Computed values

Pd2InSn in P4/mmm; GGA-PBEsol; stiffness matrix element C33 154.3 GPa; stiffness matrix element C44 36.61 GPa; direction-averaged Drude plasma frequency 6.570 eV; bare in-plane plasma frequency ω$_{p}$,ab 6.787 eV; c-axis unscreened plasma energy 6.113 eV; direction-averaged ρλ 11.23 10⁻¹⁶ Ω m²